Calculated properties

[HSE06] TaNbVC2 [R3m, rhombohedral], P incorporated on the C sublattice (next to 3 Ta and 3 V), on 1 of 14 sublattice sites: substitution energy = 1.69 eV
[SOGGA] Ta2PtPd4 [C2/m, monoclinic], (100) surface plane, 8.9 Å thick: density of states within about 0.2 eV of the Fermi level = 0.658 states/eV per atom
[PBEsol] Cs3H2F [I4/mmm, tetragonal], (100) surface plane, 10.8 Å thick: surface energy = 0.24 J/m²
[MS-B86bl] CoCrP2 [P21/m], (010) surface, 10.7 Å film (remark: doubtful): work function = 4.57 eV
[PBEsol] Fe6SiSnGe [P-6, hexagonal]: energy of mixing from Fe6SiGe2 and Fe6SiSn2 in the P-62m structure = 8.243 meV/atom
[MS0] K2Ag2GeSe4 [Fddd, orthorhombic], (010) surface plane, 10.2 Å thick: electron affinity = 3.45 eV
[PBEsol] TiTa2NiSi4 [Pmm2], Hf substituting for Ti, 1 in 4: lattice constant a = 3.455 Å, lattice constant b = 7.320 Å, lattice constant c = 4.562 Å, mean distance from the doped site to its 10 nearest neighbours = 2.793 Å, change in volume per atom = 1.140 %
[PBEsol] Sc4TaPN4 [Immm]: energy of formation = -1.69 eV per atom
[r2SCAN+rVV10] CoAu2CuSn4 [P2/m, monoclinic], Cd incorporated on the Cu sublattice, on 1 of 4 sublattice sites: substitution energy = 0.91 eV
[HSE06] WMo3Se6Te2 [Pm, monoclinic], Sb incorporated on the Te sublattice (next to 2 Mo and 1 W), on 1 of 4 sublattice sites: calculated widest gap near the Fermi level = 0.597 eV, calculated gap between filled and empty levels = 0.000 eV
[HSE12s] ordered CdS0.25Se0.75 [C2/m, monoclinic], (010) surface plane, 5.9 Å thick (remark: doubtful: this k-mesh is coarse for a metal): work function = 5.07 eV
[PBEsol+D3(BJ)] ordered Cs0.4Li0.6Br [C2/m, monoclinic], (010) surface plane, 6.5 Å thick (remark: doubtful: it includes the strain energy of another functional's geometry): surface energy = 0.31 J/m²